HSE06 predicts that a complex of germanium replacing gallium and iron replacing gallium (Ge(Ga)–Fe(Ga)) in alpha-GaN (charge 0, spin 2, about C1 symmetry, nucleus: Ga with 4 N at 1.94 to 1.95 Å, 3.22 Å from the atom with the most spin) (remark: the isotropic part lacks core polarization) has a ⁶⁹Ga A-tensor eigenvalue of least magnitude of 5.38 MHz, a ⁶⁹Ga A-tensor eigenvalue of intermediate magnitude of 6.16 MHz and a gallium-69 hyperfine parameter along the principal axis of strongest coupling of 7.45 MHz.